Crystal & Symmetry & Theory & Result \\
\hline
La6CoPdPt2 & R3 & DFT-r2SCAN & 5d orbital population per La atom (occupied states) 2.1; occupied La 5d band center relative to the Fermi level -1.96 eV; 4f orbital population per La atom (occupied states) 0.2; occupied La 4f band center relative to the Fermi level -2.00 eV; 3d orbital population per Co atom (occupied states) 8.0; occupied Co 3d band center relative to the Fermi level -1.54 eV \\
NbTaO5 & Cc & DFT-r2SCAN & energy spacing of the two uppermost valence bands 0.14 eV \\
MnTlK2Cl8 & P-1 & r2SCAN+U+rVV10 & calculated energy band gap 1.0 eV \\
Pd4Te & Fdd2 & DFT-r2SCAN & atomic volume 17 Å³ per atom \\